Formula, Symmetry, Method, Total magnetic moment per atom [μB/atom]
Th, Fm-3m, r2SCAN, 0.00
hexagonal KBa3N, P6_3/mmc, r2SCAN, 0.00
HfPtZn2, F-43m, r2SCAN, 0.00
monoclinic Hf3ZrO8, P2, r2SCAN, 0.00
hexagonal Cu3Ga, P6_3/mmc, r2SCAN, 0.00
tetragonal Sr2Ti2Sb2OF2, I4/mmm, r2SCAN, 0.00
Fe3Co2Ga3, R3m, r2SCAN, 1.24
orthorhombic LaTiN2, Pmmn, r2SCAN, 0.00
MgCoSi2, Cmcm, r2SCAN, 0.00
monoclinic Zr2IrZn, P2_1/m, r2SCAN, 0.00
GeSi7, P-43m, r2SCAN, 0.00
hexagonal Ta5Si3N, P6_3/mcm, r2SCAN, 0.00
tetragonal SrInGe, P4/nmm, r2SCAN, 0.00
alpha-GeTe, -, r2SCAN+D4, 0.00
tetragonal LiPd4Cd8, I4/mmm, r2SCAN, 0.00
monoclinic Rb2Np3Te6, C2/m, r2SCAN, 1.00